DFT results

crystal  space group  method  result
Ba2Pd  Pnnm  r²SCAN  average net Bader charge per Ba atom 0.89 e; average net Bader charge per Pd atom -1.77 e
Ca2Ge  Pnma  r²SCAN  average net Bader charge per Ca atom 1.31 e; average net Bader charge per Ge atom -2.62 e
Cs2CrCl5·4H2O  C2/c  r²SCAN+U  average net Bader charge per Cs atom 0.88 e; average net Bader charge per Cr atom 1.87 e; average net Bader charge per O atom -1.23 e; average net Bader charge per H atom 0.63 e; average net Bader charge per Cl atom -0.74 e
Br9O4Pb8Tl  P4/n  r²SCAN+rVV10  average net Bader charge per Tl atom 0.72 e; average net Bader charge per Pb atom 1.27 e; average net Bader charge per O atom -1.24 e; average net Bader charge per Br atom -0.66 e